{"compound": "clean (110)-oriented RuAl surface", "system": "surface Ru atom (bonded to 6 Al and 4 Ru, and to N and Ta of the adsorbate; 0.3 Å above the adsorbate-free surface's top heavy atom; one of 2 alike) beside reacted Ta(NMe2)5 (split into C8H24N4Ta (on Al and Ru), C2H5N (on Al and Ru) and H (on Ru)), coverage 1.00 per nm²", "method": "RPBE ΔSCF on r2SCAN+rVV10 geometries", "remark": "its lab check passed, but had no case like this; other products may be lower", "ruthenium 3d5/2 core-electron binding energy shift (ΔCEBE) from the same level in the substrate [eV]": 0.46}
{"compound": "clean (110) surface of molybdenum", "system": "Ru atom (bonded to 8 C, and to Mo of the surface) of intact adsorbed RuCpEt(CO)2, coverage 0.89 per nm²", "method": "r2SCAN ΔSCF on r2SCAN+rVV10 geometries", "remark": "not checked against measurements; less sure for a transition metal in a compound", "core-level Ru 3d5/2 binding-energy shift (relative to Ru bonded to 8 C in gaseous RuCpEt(CO)2, after adding the adsorbate-free surface's work function) [eV]": -2.06, "initial-state part of the Ru 3d5/2 shift (relative to Ru bonded to 8 C in gaseous RuCpEt(CO)2, after adding the adsorbate-free surface's work function) [eV]": 0.78, "final-state (screening) part of the Ru 3d5/2 shift (relative to Ru bonded to 8 C in gaseous RuCpEt(CO)2, after adding the adsorbate-free surface's work function) [eV]": -2.84}
{"compound": "O(2×2)/Ru(0001) surface with hcp-site O at 1/4 ML coverage", "system": "Ru atom (bonded to 10 C) of intact adsorbed (2,4-dimethylpentadienyl)(ethylcyclopentadienyl)ruthenium, coverage 0.99 per nm²", "method": "r2SCAN ΔSCF on r2SCAN+rVV10 geometries", "remark": "not checked against measurements; less sure for a transition metal in a compound", "core-level Ru 3d5/2 binding-energy shift (relative to Ru bonded to 10 C in gaseous Ru(EtCp)(dmpd), after adding the adsorbate-free surface's work function) [eV]": 0.23, "initial-state part of the Ru 3d5/2 shift (relative to Ru bonded to 10 C in gaseous Ru(EtCp)(dmpd), after adding the adsorbate-free surface's work function) [eV]": 2.13, "final-state (screening) part of the Ru 3d5/2 shift (relative to Ru bonded to 10 C in gaseous Ru(EtCp)(dmpd), after adding the adsorbate-free surface's work function) [eV]": -1.90}
{"compound": "bare Co(0001)", "system": "Ru atom (in C10H9Ru; bonded to 10 C) of reacted RuCp2 (split into C10H9Ru (on Co) and H (on Co)), coverage 1.19 per nm²", "method": "PBEsol ΔSCF on r2SCAN+rVV10 geometries", "remark": "not checked against measurements; other products may be lower; less sure for a transition metal in a compound", "core-level Ru 3d5/2 binding-energy shift (relative to Ru bonded to 10 C in gaseous RuCp2, after adding the adsorbate-free surface's work function) [eV]": -0.26}